Relaxed structures from a DFT study of Ti on Al's site next to Zn on Al's site in AlN (P63mc)

They can include metastable forms and reference structures, such as a clean host or a free molecule. Learned potentials proposed many of the starting structures, and made any amorphous part.

A periodic cell (Al148N150TiZn, charge +1, net moment 1 μB), relaxed in DD-r2SCAN (23.6% exact exchange):
300
Lattice="15.468 0 0 -7.734 13.3956 0 0 0 14.8518" pbc="T T T"
Al 3.092 1.789 -0.001
Al 4.639 4.465 -0.001
Al 6.184 7.144 -0.001
Al 6.184 12.504 -0.001
N -0.004 1.786 1.887
N 3.092 1.786 1.891
N 6.189 1.787 1.888
N 9.282 1.785 1.888
N 12.373 1.784 1.889
N -1.546 4.454 1.887
N 1.545 4.464 1.89
N 4.639 4.465 1.89
N 7.733 4.462 1.888
N 10.825 4.454 1.889
N -3.093 7.1 1.878
N -0.001 7.144 1.892
N 3.093 7.145 1.89
N 6.186 7.145 1.891
N 9.279 7.137 1.886
N -4.677 9.844 1.906
N -1.509 9.844 1.878
N 1.556 9.827 1.887
N 4.637 9.826 1.887
N 7.718 9.828 1.886
N -6.2 12.513 1.886
N -3.089 12.507 1.886
N 0.007 12.509 1.889
N 3.094 12.504 1.889
N 6.184 12.504 1.89
Ti -3.08 8.922 2.44
Al 1.54 0.903 2.478
Al 4.642 0.906 2.477
Al 7.737 0.901 2.475
Al 10.828 0.892 2.474
Al 13.919 0.893 2.475
Al 0.004 3.565 2.475
Al 3.094 3.573 2.476
Al 6.185 3.573 2.474
Al 9.275 3.564 2.475
Al 12.374 3.563 2.476
Al -1.517 6.217 2.485
Al 1.555 6.246 2.476
Al 4.639 6.25 2.476
Al 7.723 6.242 2.477
Al 10.797 6.219 2.482
Al 0.044 8.921 2.485
Al 3.101 8.93 2.475
Al 6.174 8.93 2.478
Al 9.224 8.91 2.487
Al 1.554 11.614 2.476
Al 4.639 11.611 2.475
Al 7.726 11.613 2.477
Al -4.652 11.667 2.487
Al -1.535 11.651 2.482
N -2.992 8.871 4.321
N 1.537 0.911 4.367
N 4.65 0.911 4.366
N 7.735 0.895 4.366
N 10.827 0.893 4.365
N 13.919 0.894 4.366
N 0 3.572 4.365
N 3.093 3.575 4.366
N 6.186 3.572 4.364
N 9.28 3.569 4.366
N 12.374 3.57 4.367
N -1.536 6.233 4.366
N 4.637 6.25 4.366
N 7.723 6.233 4.366
N 10.826 6.245 4.366
N 1.548 6.25 4.366
N 0.02 8.929 4.366
N 3.093 8.929 4.365
N 6.166 8.929 4.367
N 9.18 8.868 4.358
N -1.543 11.613 4.366
N 1.548 11.61 4.367
N 4.638 11.61 4.366
N 7.732 11.61 4.369
N -4.637 11.727 4.358
Zn -4.671 9.841 4.804
Al 3.093 1.79 4.949
Al 4.64 4.465 4.95
Al 6.183 7.142 4.949
Al -0.006 1.791 4.952
Al 6.192 1.794 4.952
Al 9.282 1.785 4.952
Al 12.372 1.783 4.951
Al -1.544 4.45 4.956
Al 1.547 4.464 4.951
Al 7.729 4.456 4.952
Al 10.825 4.453 4.955
Al -3.084 7.1 4.956
Al 0.007 7.14 4.955
Al 3.095 7.144 4.951
Al 9.263 7.123 4.957
Al -1.504 9.837 4.956
Al 1.561 9.827 4.956
Al 4.632 9.826 4.952
Al 7.708 9.823 4.954
Al -6.2 12.524 4.954
Al -3.084 12.528 4.957
Al 0.009 12.51 4.955
Al 3.095 12.505 4.951
Al 6.183 12.504 4.951
N -0.006 1.79 6.843
N 3.093 1.787 6.842
N 6.19 1.789 6.843
N 9.281 1.785 6.842
N 12.372 1.786 6.842
N -1.549 4.463 6.845
N 1.544 4.466 6.842
N 4.64 4.465 6.841
N 7.733 4.46 6.843
N 10.827 4.465 6.844
N -3.092 7.138 6.839
N -0.002 7.145 6.845
N 3.091 7.145 6.842
N 6.185 7.144 6.842
N 9.276 7.132 6.847
N -1.541 9.824 6.839
N 1.548 9.825 6.845
N 4.633 9.826 6.843
N 7.72 9.826 6.846
N -6.197 12.513 6.846
N -3.086 12.512 6.847
N -0.001 12.502 6.844
N 3.092 12.504 6.842
N 6.184 12.504 6.842
N -4.645 9.825 7.031
Al 1.54 0.907 7.428
Al 4.645 0.907 7.429
Al 7.735 0.895 7.428
Al 10.827 0.893 7.427
Al 13.917 0.894 7.427
Al 0 3.572 7.429
Al 3.093 3.574 7.426
Al 6.185 3.573 7.428
Al 9.279 3.569 7.428
Al 12.373 3.568 7.429
Al -1.54 6.241 7.432
Al 1.549 6.25 7.427
Al 4.637 6.25 7.426
Al 7.723 6.24 7.429
Al 10.824 6.245 7.434
Al -3.037 8.897 7.443
Al 0.012 8.929 7.432
Al 3.093 8.929 7.429
Al 6.171 8.929 7.428
Al 9.216 8.896 7.438
Al -1.544 11.615 7.434
Al 1.549 11.612 7.429
Al 4.637 11.611 7.427
Al 7.726 11.613 7.43
Al -4.644 11.682 7.438
N 1.545 0.895 9.318
N 4.639 0.894 9.319
N 7.733 0.893 9.318
N 10.826 0.893 9.318
N 13.919 0.894 9.317
N -0.001 3.574 9.319
N 3.092 3.573 9.316
N 6.185 3.573 9.318
N 9.279 3.572 9.318
N 12.373 3.572 9.319
N -1.55 6.253 9.321
N 1.545 6.252 9.317
N 4.638 6.251 9.316
N 7.732 6.251 9.319
N 10.828 6.252 9.323
N -3.094 8.93 9.325
N -0.003 8.932 9.321
N 3.091 8.93 9.319
N 6.184 8.93 9.318
N 9.278 8.93 9.323
N -4.642 11.612 9.323
N -1.548 11.608 9.323
N 1.546 11.61 9.319
N 4.638 11.61 9.317
N 7.731 11.61 9.32
Al -0.003 1.788 9.902
Al 3.092 1.789 9.902
Al 6.187 1.789 9.903
Al 9.28 1.786 9.902
Al 12.373 1.785 9.902
Al -1.548 4.462 9.903
Al 1.546 4.465 9.902
Al 4.638 4.466 9.902
Al 7.731 4.463 9.903
Al 10.826 4.46 9.903
Al -3.095 7.137 9.913
Al 0.001 7.143 9.903
Al 3.093 7.144 9.902
Al 6.183 7.143 9.902
Al 9.277 7.136 9.907
Al -4.644 9.825 9.91
Al -1.542 9.828 9.913
Al 1.549 9.825 9.903
Al 4.637 9.825 9.902
Al 7.723 9.828 9.906
Al -6.197 12.509 9.906
Al -3.089 12.509 9.907
Al 0.003 12.506 9.903
Al 3.093 12.504 9.902
Al 6.182 12.505 9.902
N -0.002 1.786 11.792
N 3.092 1.787 11.792
N 6.186 1.786 11.792
N 9.28 1.786 11.792
N 12.373 1.786 11.792
N -1.548 4.465 11.793
N 1.546 4.465 11.792
N 4.639 4.466 11.792
N 7.733 4.465 11.792
N 10.826 4.464 11.793
N -3.095 7.147 11.807
N 0 7.144 11.794
N 3.092 7.144 11.792
N 6.185 7.144 11.792
N 9.278 7.145 11.795
N -4.641 9.823 11.802
N -1.551 9.823 11.807
N 1.546 9.824 11.793
N 4.639 9.824 11.792
N 7.732 9.824 11.794
N -6.189 12.503 11.794
N -3.096 12.504 11.795
N 0 12.503 11.793
N 3.093 12.503 11.792
N 6.185 12.503 11.792
Al 1.545 0.897 12.375
Al 4.639 0.899 12.376
Al 7.734 0.896 12.375
Al 10.827 0.893 12.376
Al 13.919 0.893 12.376
Al 0.001 3.571 12.375
Al 3.093 3.573 12.376
Al 6.185 3.573 12.376
Al 9.278 3.57 12.375
Al 12.373 3.569 12.375
Al -1.542 6.246 12.373
Al 1.549 6.249 12.376
Al 7.728 6.249 12.376
Al 10.82 6.245 12.373
Al 4.639 6.25 12.376
Al -3.097 8.932 12.385
Al 0.007 8.927 12.373
Al 3.094 8.93 12.375
Al 6.182 8.929 12.375
Al 9.273 8.929 12.377
Al -4.644 11.616 12.377
Al -1.546 11.618 12.373
Al 1.548 11.611 12.375
Al 4.639 11.61 12.376
Al 7.729 11.612 12.376
N 1.546 0.896 14.265
N 4.639 0.896 14.266
N 7.733 0.895 14.266
N 10.826 0.893 14.266
N 13.92 0.893 14.266
N 0 3.572 14.265
N 3.093 3.572 14.267
N 6.185 3.573 14.266
N 9.278 3.571 14.266
N 12.373 3.572 14.267
N -1.543 6.248 14.267
N 10.822 6.247 14.266
N 1.547 6.251 14.268
N 4.639 6.251 14.267
N 7.731 6.25 14.266
N -3.097 8.932 14.303
N 0.004 8.928 14.267
N 3.094 8.929 14.265
N 6.184 8.929 14.265
N 9.276 8.929 14.272
N -4.643 11.614 14.272
N -1.546 11.616 14.266
N 1.546 11.61 14.267
N 4.639 11.61 14.266
N 7.732 11.61 14.266
Al -0.002 1.786 14.849
Al 6.187 1.789 14.849
Al 9.281 1.786 14.849
Al -1.546 4.456 14.848
Al 7.731 4.463 14.849
Al 10.824 4.456 14.848
Al -3.095 7.121 14.814
Al 0.005 7.141 14.849
Al 9.273 7.139 14.847
Al -4.662 9.835 14.83
Al -1.528 9.835 14.814
Al 1.555 9.826 14.848
Al 4.639 9.825 14.849
Al 7.722 9.826 14.848
Al -6.196 12.51 14.848
Al -3.093 12.511 14.847
Al 0.006 12.51 14.848
Al 12.373 1.783 14.85
Al 1.547 4.463 14.85
Al 3.095 7.144 14.85
Al 3.095 12.504 14.85

A periodic cell (Al148N150TiZn), relaxed in DD-r2SCAN (23.6% exact exchange):
300
Lattice="15.468 0 0 -7.734 13.3956 0 0 0 14.8518" pbc="T T T"
Al 3.092 1.787 0
Al 6.186 1.788 -0.001
Al 12.374 1.784 -0.001
Al 1.547 4.464 0
Al 4.64 4.465 0
Al 7.731 4.465 -0.001
Al 0.004 7.142 -0.001
Al 3.095 7.144 0
Al 6.185 7.145 0
Al 3.095 12.503 -0.001
Al 6.185 12.503 -0.001
N -0.004 1.787 1.888
N 3.092 1.786 1.891
N 6.188 1.787 1.889
N 9.282 1.785 1.889
N 12.373 1.785 1.89
N -1.546 4.456 1.889
N 1.545 4.465 1.891
N 4.64 4.465 1.891
N 7.733 4.463 1.889
N 10.825 4.455 1.889
N -3.094 7.101 1.872
N -0.001 7.145 1.893
N 3.093 7.145 1.891
N 6.186 7.146 1.891
N 9.279 7.137 1.876
N -4.683 9.848 1.874
N -1.51 9.845 1.872
N 1.555 9.827 1.889
N 4.637 9.826 1.888
N 7.716 9.83 1.873
N -6.203 12.515 1.873
N -3.089 12.507 1.876
N 0.007 12.51 1.889
N 3.094 12.504 1.89
N 6.183 12.505 1.889
Ti -3.094 8.93 2.448
Al 1.541 0.897 2.479
Al 4.64 0.898 2.479
Al 7.736 0.9 2.477
Al 10.828 0.893 2.476
Al 13.92 0.892 2.476
Al 0.003 3.566 2.478
Al 3.094 3.571 2.477
Al 6.186 3.573 2.477
Al 9.275 3.567 2.477
Al 12.373 3.566 2.478
Al -1.524 6.223 2.487
Al 1.553 6.247 2.478
Al 7.729 6.248 2.479
Al 10.797 6.226 2.482
Al 4.641 6.251 2.477
Al 0.035 8.924 2.487
Al 3.1 8.931 2.478
Al 6.181 8.933 2.479
Al 9.232 8.92 2.489
Al -1.54 11.648 2.482
Al 1.551 11.613 2.478
Al 4.64 11.611 2.476
Al 7.73 11.611 2.475
Al -4.656 11.656 2.489
N -2.984 8.867 4.3
N 9.18 8.871 4.327
N -4.639 11.727 4.327
N 1.535 0.91 4.367
N 4.651 0.909 4.367
N 7.736 0.894 4.367
N 10.827 0.893 4.367
N 13.918 0.894 4.367
N 0 3.572 4.367
N 3.093 3.574 4.367
N 6.187 3.572 4.366
N 9.28 3.569 4.367
N 12.373 3.57 4.368
N -1.537 6.233 4.369
N 7.725 6.233 4.367
N 10.827 6.247 4.365
N 1.548 6.25 4.367
N 4.638 6.25 4.367
N 0.02 8.931 4.369
N 3.093 8.93 4.367
N 6.167 8.931 4.367
N -1.544 11.612 4.365
N 1.547 11.611 4.368
N 4.638 11.611 4.367
N 7.731 11.611 4.365
Al 3.093 1.785 4.949
Al 6.188 7.145 4.949
Al -0.004 1.788 4.954
Al 6.189 1.791 4.954
Al 9.282 1.785 4.954
Al 12.373 1.784 4.953
Al -1.544 4.453 4.958
Al 1.547 4.463 4.952
Al 4.641 4.465 4.951
Al 7.731 4.461 4.954
Al 10.825 4.461 4.956
Al -3.087 7.115 4.96
Al 0.004 7.142 4.957
Al 3.096 7.144 4.952
Al 9.267 7.146 4.954
Zn -4.678 9.845 4.98
Al -1.518 9.832 4.96
Al 1.558 9.827 4.958
Al 4.637 9.825 4.954
Al 7.728 9.816 4.951
Al -6.184 12.511 4.951
Al -3.103 12.513 4.954
Al 0.002 12.507 4.956
Al 3.095 12.504 4.953
Al 6.189 12.501 4.951
N -0.003 1.788 6.845
N 3.093 1.787 6.842
N 6.189 1.788 6.845
N 9.281 1.786 6.844
N 12.373 1.786 6.843
N -1.547 4.464 6.847
N 1.546 4.465 6.843
N 4.64 4.465 6.842
N 7.733 4.463 6.845
N 10.828 4.466 6.845
N -3.091 7.144 6.843
N 0 7.144 6.846
N 3.093 7.145 6.843
N 6.186 7.144 6.842
N 9.279 7.141 6.848
N -1.545 9.821 6.843
N 1.547 9.824 6.847
N 4.637 9.824 6.845
N 7.731 9.822 6.847
N -6.188 12.505 6.847
N -3.091 12.505 6.848
N -0.001 12.502 6.845
N 3.093 12.503 6.843
N 6.186 12.503 6.843
N -4.635 9.82 6.98
Al 1.546 0.892 7.425
Al 4.64 0.893 7.426
Al 7.733 0.894 7.428
Al 10.827 0.893 7.428
Al 13.921 0.892 7.426
Al 0.001 3.571 7.429
Al 3.094 3.571 7.425
Al 6.186 3.572 7.428
Al 9.28 3.572 7.428
Al 12.373 3.571 7.429
Al -1.546 6.25 7.432
Al 1.548 6.25 7.428
Al 4.641 6.251 7.425
Al 7.733 6.251 7.426
Al 10.825 6.256 7.43
Al -3.097 8.932 7.448
Al 0.001 8.93 7.432
Al 3.095 8.93 7.429
Al 6.188 8.931 7.425
Al 9.283 8.932 7.439
Al -4.64 11.606 7.439
Al -1.552 11.609 7.43
Al 1.547 11.611 7.429
Al 4.641 11.61 7.426
Al 7.737 11.607 7.424
N 1.545 0.897 9.318
N 4.641 0.897 9.319
N 7.734 0.893 9.318
N 10.827 0.893 9.318
N 13.92 0.894 9.317
N 0 3.573 9.319
N 3.093 3.573 9.317
N 6.186 3.573 9.318
N 9.28 3.572 9.319
N 12.374 3.571 9.319
N -1.546 6.249 9.323
N 7.731 6.248 9.319
N 1.547 6.251 9.319
N 4.639 6.251 9.317
N 10.829 6.251 9.323
N -3.078 8.921 9.344
N 0.002 8.931 9.323
N 3.092 8.93 9.319
N 6.182 8.93 9.318
N 9.267 8.923 9.339
N -4.641 11.625 9.339
N -1.546 11.608 9.323
N 1.547 11.61 9.319
N 4.639 11.61 9.317
N 7.732 11.61 9.319
Al -0.001 1.786 9.9
Al 3.093 1.787 9.899
Al 6.187 1.788 9.9
Al 9.281 1.786 9.901
Al 12.374 1.785 9.901
Al -1.547 4.462 9.902
Al 1.547 4.465 9.901
Al 4.639 4.465 9.9
Al 7.732 4.464 9.9
Al 10.827 4.464 9.901
Al -3.092 7.141 9.912
Al 0.001 7.143 9.902
Al 3.094 7.144 9.901
Al 6.186 7.144 9.899
Al 9.276 7.142 9.904
Al -4.642 9.824 9.882
Al -1.543 9.823 9.912
Al 1.549 9.824 9.902
Al 4.639 9.824 9.9
Al 7.728 9.824 9.902
Al -6.19 12.507 9.902
Al -3.094 12.508 9.904
Al 0 12.504 9.901
Al 3.094 12.503 9.901
Al 6.186 12.503 9.899
N -0.003 1.787 11.791
N 3.093 1.788 11.791
N 6.188 1.788 11.792
N 9.281 1.786 11.792
N 12.373 1.786 11.792
N -1.547 4.463 11.793
N 1.546 4.465 11.793
N 4.639 4.466 11.792
N 7.733 4.464 11.792
N 10.827 4.462 11.792
N -3.093 7.141 11.808
N 0.001 7.143 11.794
N 3.093 7.144 11.793
N 6.185 7.144 11.791
N 9.278 7.139 11.795
N -4.641 9.823 11.792
N -1.544 9.824 11.808
N 1.548 9.824 11.793
N 4.638 9.825 11.791
N 7.727 9.826 11.793
N -6.193 12.507 11.793
N -3.091 12.507 11.795
N 0.002 12.505 11.792
N 3.093 12.503 11.792
N 6.183 12.504 11.79
Al 1.545 0.896 12.373
Al 4.639 0.898 12.374
Al 7.734 0.895 12.374
Al 10.827 0.893 12.376
Al 13.92 0.893 12.375
Al 0.001 3.571 12.375
Al 3.093 3.572 12.376
Al 6.186 3.573 12.375
Al 9.278 3.571 12.374
Al 12.373 3.57 12.375
Al -1.542 6.247 12.373
Al 1.549 6.25 12.377
Al 7.729 6.249 12.374
Al 10.821 6.245 12.371
Al 4.64 6.251 12.376
Al -3.098 8.932 12.371
Al 0.006 8.928 12.373
Al 3.095 8.93 12.375
Al 6.183 8.93 12.373
Al 9.275 8.93 12.362
Al -4.643 11.614 12.362
Al -1.545 11.617 12.371
Al 1.548 11.611 12.375
Al 4.64 11.61 12.375
Al 7.73 11.612 12.372
N 1.546 0.899 14.262
N 4.639 0.898 14.264
N 7.733 0.895 14.266
N 10.826 0.893 14.267
N 13.92 0.894 14.266
N 0 3.572 14.266
N 3.093 3.573 14.267
N 6.186 3.573 14.266
N 9.278 3.571 14.266
N 12.373 3.572 14.267
N -1.542 6.248 14.267
N 7.729 6.249 14.264
N 10.823 6.245 14.263
N 1.547 6.251 14.269
N 4.639 6.251 14.267
N -3.096 8.932 14.288
N 0.005 8.928 14.267
N 3.093 8.93 14.266
N 6.181 8.928 14.262
N 9.273 8.929 14.257
N -4.643 11.616 14.257
N -1.544 11.616 14.263
N 1.546 11.61 14.267
N 4.639 11.61 14.266
N 7.729 11.612 14.26
Al -1.546 4.458 14.85
Al 10.824 4.459 14.849
Al -3.096 7.126 14.813
Al 9.274 7.142 14.842
Al -4.662 9.836 14.818
Al -1.533 9.834 14.813
Al 1.553 9.826 14.85
Al 7.724 9.827 14.842
Al -6.195 12.509 14.842
Al -3.095 12.509 14.842
Al 0.004 12.508 14.849
Al -0.001 1.786 14.85
Al 9.28 1.786 14.85
Al 4.64 9.824 14.85

A periodic cell (Al148N150TiZn, charge -1, net moment 1 μB), relaxed in DD-r2SCAN (23.6% exact exchange):
300
Lattice="15.468 0 0 -7.734 13.3956 0 0 0 14.8518" pbc="T T T"
Al -0.004 1.785 0.001
Al 3.091 1.787 0.001
Al -1.547 4.467 0.001
Al 1.546 4.464 0.001
Al 4.638 4.465 0
Al 7.728 4.469 0.001
Al -3.096 7.142 -0.001
Al -0.009 7.133 0
Al 6.186 7.139 0.001
Al 9.277 7.143 -0.001
Al -4.645 9.824 -0.001
Al -6.186 12.503 0.001
Al -3.109 12.502 0
N 0.003 1.789 1.893
N 3.089 1.789 1.892
N 6.169 1.809 1.89
N 9.275 1.79 1.898
N 12.393 1.815 1.895
N -1.545 4.467 1.893
N 1.546 4.461 1.892
N 4.637 4.464 1.892
N 7.729 4.469 1.894
N 10.825 4.468 1.893
N -3.098 7.142 1.892
N -0.015 7.116 1.891
N 3.103 7.118 1.89
N 6.187 7.139 1.894
N 9.278 7.144 1.892
N 1.535 9.679 1.85
N -4.645 9.822 1.892
N -1.552 9.821 1.89
N 4.64 9.818 1.898
N 7.734 9.822 1.893
N -6.185 12.505 1.893
N -3.127 12.505 1.891
N 6.22 12.505 1.895
N -0.132 12.566 1.85
N 3.213 12.572 2.028
Ti 1.589 11.635 2.319
Al 1.545 0.894 2.475
Al 4.635 0.895 2.472
Al 7.711 0.912 2.473
Al 10.85 0.94 2.498
Al 13.921 0.894 2.473
Al -0.001 3.572 2.475
Al 3.092 3.572 2.475
Al 6.181 3.58 2.478
Al 9.276 3.574 2.474
Al 12.379 3.583 2.477
Al -1.555 6.244 2.479
Al 1.545 6.248 2.472
Al 4.643 6.244 2.478
Al 7.733 6.252 2.477
Al 10.824 6.251 2.475
Al -3.097 8.929 2.473
Al -0.014 8.898 2.477
Al 3.098 8.903 2.473
Al 6.186 8.927 2.474
Al 9.278 8.929 2.475
Al -4.652 11.608 2.479
Al -1.583 11.615 2.477
Al 4.692 11.607 2.498
Al 7.745 11.609 2.477
N 1.548 0.894 4.368
N 4.638 0.894 4.367
N 7.73 0.901 4.367
N 10.833 0.923 4.392
N 13.924 0.895 4.371
N 0 3.574 4.368
N 3.093 3.573 4.368
N 6.185 3.576 4.37
N 9.278 3.579 4.368
N 12.377 3.582 4.371
N 4.641 6.249 4.37
N -1.55 6.252 4.371
N 1.546 6.251 4.367
N 7.734 6.252 4.368
N 10.826 6.254 4.367
N -3.096 8.93 4.367
N -0.005 8.926 4.369
N 3.098 8.924 4.367
N 6.191 8.926 4.368
N 9.281 8.929 4.367
N -4.642 11.608 4.371
N -1.554 11.609 4.369
N 1.548 11.611 4.416
N 4.669 11.601 4.392
N 7.743 11.608 4.371
Al 0.001 1.787 4.95
Al -1.546 9.825 4.949
Al 1.55 9.83 4.942
Al 0.007 12.504 4.942
Al 3.1 12.507 4.928
Al 3.093 1.787 4.95
Al 6.185 1.787 4.951
Al 9.278 1.791 4.955
Al 12.38 1.795 4.96
Al -1.546 4.468 4.953
Al 1.546 4.466 4.95
Al 4.639 4.465 4.953
Al 7.733 4.467 4.951
Al 10.826 4.467 4.951
Al -3.095 7.146 4.951
Al -0.001 7.145 4.952
Al 3.093 7.144 4.951
Al 6.187 7.144 4.951
Al 9.28 7.145 4.951
Al -4.641 9.823 4.951
Al 4.642 9.821 4.955
Al 7.734 9.823 4.951
Al -6.185 12.503 4.953
Al -3.094 12.503 4.952
Al 6.197 12.504 4.96
N 0.003 1.789 6.841
N 3.093 1.787 6.841
N 6.184 1.789 6.842
N 9.277 1.79 6.847
N 12.38 1.792 6.849
N -1.546 4.467 6.844
N 1.546 4.465 6.841
N 4.639 4.465 6.844
N 7.732 4.467 6.842
N 10.827 4.468 6.842
N -3.096 7.145 6.842
N -0.001 7.143 6.843
N 3.093 7.141 6.842
N 6.187 7.143 6.842
N 9.28 7.145 6.843
N -4.642 9.823 6.842
N -1.549 9.823 6.842
N 1.546 9.816 6.842
N 4.641 9.82 6.847
N 7.735 9.823 6.842
N -6.186 12.504 6.844
N -3.096 12.504 6.843
N -0.008 12.507 6.842
N 3.101 12.508 6.835
N 6.194 12.506 6.849
Al 1.546 0.894 7.427
Al 4.639 0.894 7.425
Al 7.731 0.892 7.425
Al 10.829 0.892 7.421
Al 13.924 0.896 7.427
Al 0 3.573 7.427
Al 3.092 3.572 7.426
Al 6.186 3.573 7.426
Al 9.28 3.573 7.426
Al 12.374 3.575 7.428
Al -1.548 6.252 7.426
Al 1.546 6.251 7.425
Al 4.64 6.252 7.426
Al 7.733 6.252 7.427
Al 10.826 6.252 7.427
Al -3.094 8.931 7.425
Al 0.002 8.932 7.425
Al 3.09 8.93 7.425
Al 6.187 8.93 7.426
Al 9.28 8.931 7.427
Al -4.641 11.61 7.426
Al -1.546 11.612 7.425
Al 1.55 11.612 7.405
Al 4.639 11.613 7.421
Al 7.736 11.609 7.428
N 1.546 0.894 9.316
N 4.638 0.894 9.315
N 7.73 0.893 9.314
N 10.827 0.893 9.313
N 13.924 0.896 9.313
N -0.001 3.573 9.316
N 3.092 3.572 9.317
N 6.186 3.573 9.316
N 9.28 3.576 9.314
N 12.373 3.576 9.315
N 1.546 6.25 9.314
N -1.549 6.252 9.316
N 4.64 6.251 9.316
N 7.733 6.252 9.317
N 10.826 6.252 9.318
N -3.097 8.93 9.315
N -0.002 8.93 9.316
N 3.091 8.929 9.314
N 6.189 8.929 9.314
N 9.279 8.93 9.318
N -4.642 11.609 9.316
N -1.549 11.61 9.316
N 1.546 11.61 9.305
N 4.639 11.611 9.313
N 7.736 11.608 9.315
Al -0.002 1.786 9.904
Al 3.092 1.786 9.902
Al 6.186 1.786 9.9
Al 9.28 1.786 9.895
Al 12.374 1.786 9.897
Al -1.549 4.465 9.902
Al 1.545 4.465 9.902
Al 4.639 4.466 9.901
Al 7.733 4.465 9.902
Al 10.826 4.464 9.904
Al -3.095 7.144 9.902
Al -0.001 7.144 9.898
Al 3.092 7.145 9.9
Al 6.186 7.146 9.902
Al 9.279 7.144 9.903
Al -4.642 9.823 9.902
Al -1.548 9.824 9.898
Al 1.546 9.829 9.901
Al 4.639 9.824 9.895
Al 7.731 9.824 9.904
Al -6.189 12.503 9.902
Al -3.095 12.503 9.898
Al 0.004 12.501 9.901
Al 3.089 12.501 9.91
Al 6.186 12.504 9.897
N 0 1.787 11.793
N 3.091 1.787 11.792
N 6.181 1.788 11.788
N 9.274 1.792 11.775
N 12.38 1.79 11.778
N -1.547 4.465 11.789
N 1.545 4.464 11.792
N 4.638 4.465 11.79
N 7.731 4.467 11.79
N 10.825 4.465 11.793
N -3.097 7.143 11.791
N -0.002 7.139 11.785
N 3.091 7.139 11.787
N 6.186 7.143 11.79
N 9.279 7.144 11.793
N -4.643 9.823 11.791
N -1.553 9.821 11.785
N 1.544 9.822 11.791
N 4.641 9.816 11.775
N 7.732 9.823 11.793
N -6.188 12.504 11.789
N -3.101 12.505 11.785
N -0.004 12.503 11.791
N 3.087 12.5 11.801
N 6.193 12.507 11.778
Al 1.544 0.893 12.378
Al 4.639 0.893 12.376
Al 7.735 0.897 12.369
Al 10.826 0.902 12.386
Al 13.916 0.891 12.377
Al -0.003 3.572 12.378
Al 3.092 3.572 12.376
Al 6.185 3.572 12.375
Al 9.278 3.569 12.381
Al 12.374 3.569 12.379
Al -1.549 6.249 12.375
Al 10.825 6.249 12.379
Al 1.545 6.252 12.376
Al 4.639 6.251 12.375
Al 7.731 6.251 12.378
Al -3.096 8.93 12.377
Al -0.005 8.927 12.37
Al 3.097 8.931 12.368
Al 6.182 8.931 12.381
Al 9.277 8.931 12.379
Al -4.644 11.61 12.376
Al -1.553 11.609 12.37
Al 1.541 11.607 12.421
Al 4.647 11.605 12.386
Al 7.73 11.612 12.379
N 10.827 1.018 14.229
N 4.748 11.548 14.229
N 1.547 0.895 14.269
N 4.635 0.895 14.268
N 7.725 0.909 14.253
N 13.923 0.895 14.268
N 0.001 3.573 14.269
N 3.092 3.572 14.267
N 6.181 3.577 14.265
N 9.267 3.59 14.27
N 12.384 3.592 14.266
N -1.553 6.247 14.264
N 1.545 6.247 14.267
N 4.641 6.245 14.265
N 7.732 6.251 14.268
N 10.824 6.253 14.269
N -3.102 8.927 14.268
N -0.026 8.9 14.251
N 3.102 8.916 14.253
N 6.195 8.911 14.27
N 9.279 8.928 14.269
N 1.438 11.548 14.299
N -4.648 11.608 14.264
N -1.587 11.604 14.251
N 7.755 11.609 14.266
Al 9.284 1.792 14.847
Al 12.369 1.796 14.849
Al 10.826 4.462 14.849
Al -1.55 9.823 14.845
Al 1.533 9.778 14.829
Al 4.646 9.825 14.847
Al 7.73 9.825 14.849
Al -0.047 12.514 14.829
Zn 3.121 12.519 14.847
Al 6.193 12.494 14.849
Al 6.184 1.791 14.85
Al 3.095 7.141 14.85
